First-principles data

Compound & Space group & Method & Net moment [μB per atom] \\
\hline
Li₃Pd₄Be₁₆Al & R3m & DFT-r2SCAN & 0.00 \\
BaAg₂SnTe₄ & I222 & DFT-r2SCAN & 0.00 \\
Sc₆Os₆Ge₄BAs & P-62m & DFT-r2SCAN & 0.00 \\
Al2Si2O7 & P-1 & DFT-HSE06 & 0.00 \\
Y₂ZnAs₄ & P-4m2 & DFT-PBEsol & 0.00 \\
ordered In₀.₅Ga₀.₅Pb & P4/nmm & DFT-PBEsol & 0.00 \\
Sc₄Nb₅C₄N₅ & I4mm & DFT-r2SCAN & 0.00 \\
Pd₃Pb₂S₂ & Pmmn & DFT-r2SCAN & 0.00 \\